Cd₅S₃Se₂ (R3m, No. 160) by LDA => average volume per atom 25.6 A^3/atom